HfZr4O [C2/c] was studied in r2SCAN, where its absorptive part of the interband relative permittivity at 0.5 eV equals 63, its absorptive part of the interband relative permittivity at 0.75 eV equals 50, its absorptive part of the interband relative permittivity at 1 eV equals 39, its absorptive part of the interband relative permittivity at 1.25 eV equals 31, its absorptive part of the interband relative permittivity at 1.5 eV equals 26 and its absorptive part of the interband relative permittivity at 2 eV equals 24. Within r2SCAN, tetragonal RaNb5O8 [P4/m] is found to have an absorptive part of the interband relative permittivity at 0.5 eV of 8.4, an absorptive part of the interband relative permittivity at 0.75 eV of 3.9, an absorptive part of the interband relative permittivity at 1 eV of 3.6, an absorptive part of the interband relative permittivity at 1.25 eV of 4.1, an absorptive part of the interband relative permittivity at 1.5 eV of 4.3 and an absorptive part of the interband relative permittivity at 2 eV of 13. Within r2SCAN, PuNi3-type GdFe3 [R-3m] is found to have an absorptive part of the interband relative permittivity at 0.5 eV of 70, an absorptive part of the interband relative permittivity at 0.75 eV of 46, an absorptive part of the interband relative permittivity at 1 eV of 31, an absorptive part of the interband relative permittivity at 1.25 eV of 29, an absorptive part of the interband relative permittivity at 1.5 eV of 27 and an absorptive part of the interband relative permittivity at 2 eV of 22. Within r2SCAN, hexagonal YPtGe [P-6m2] is found to have an absorptive part of the interband relative permittivity at 3 eV of 6.8 and an absorptive part of the interband relative permittivity at 5 eV of 8.7. Within r2SCAN, tetragonal WCo3Ni4 [I4/mmm] is found to have an absorptive part of the interband relative permittivity at 3 eV of 24 and an absorptive part of the interband relative permittivity at 5 eV of 6.4. tetragonal Ba2IrInN [P4/mmm] was studied in r2SCAN+rVV10, where its absorptive part of the interband relative permittivity at 0.5 eV equals 72, its absorptive part of the interband relative permittivity at 0.75 eV equals 41, its absorptive part of the interband relative permittivity at 1 eV equals 38, its absorptive part of the interband relative permittivity at 1.25 eV equals 28, its absorptive part of the interband relative permittivity at 1.5 eV equals 15 and its absorptive part of the interband relative permittivity at 2 eV equals 6.5. hexagonal Ti4C2SbS [P-6m2] was studied in r2SCAN, where its absorptive part of the interband relative permittivity at 0.5 eV equals 53, its absorptive part of the interband relative permittivity at 0.75 eV equals 41, its absorptive part of the interband relative permittivity at 1 eV equals 37, its absorptive part of the interband relative permittivity at 1.25 eV equals 30, its absorptive part of the interband relative permittivity at 1.5 eV equals 26 and its absorptive part of the interband relative permittivity at 2 eV equals 18. monoclinic Sr2Ge2Si [C2/m] was studied in r2SCAN, where its absorptive part of the interband relative permittivity at 0.5 eV equals 25, its absorptive part of the interband relative permittivity at 0.75 eV equals 28, its absorptive part of the interband relative permittivity at 1 eV equals 23, its absorptive part of the interband relative permittivity at 1.25 eV equals 18, its absorptive part of the interband relative permittivity at 1.5 eV equals 11 and its absorptive part of the interband relative permittivity at 2 eV equals 12.